Formula  Space group  Case  Method  Remark  Result
one Se atom on free-standing monolayer h-BN with a four-atom hole (one N and its three neighbours) whose 6 rim atoms each carry one H  -  -  RPBE-D3(0) on r²SCAN+rVV10 geometries  barely checked against measurements  adsorption energy E_ads at the most favourable site (referenced to the free atom, positive means bound) 0.68 eV; deepest-site energy referenced to an adatom on the defect-free sheet -0.27 eV
cubic Cu  Fm-3m  substitutional Rh-F pair (both on Cu sites), 108-site supercell, 2.97 Å apart on lattice sites 2.53 Å apart, no shared host neighbours  RPBE on rescaled r²SCAN geometries  the same calculation in r2SCAN missed its lab check on indium's pairs in Cu and Ag  binding energy Eb (positive values indicate an attractive interaction) -0.144 eV